| Compound | Case | Functional | Remark | Isotropic C-13 hyperfine parameter of the atom with the largest spin population, charge -1 [MHz] |
|---|---|---|---|---|
| substitutional C on the Si site near the SiO2/4H-SiC(1-100) interface | 1.1 Å into the 4H-SiC from interface 1, at a site bonded to 3 C + 1 O | hybrid DFT (HSE06) | one site in one model; this method missed its lab check | 126.8 |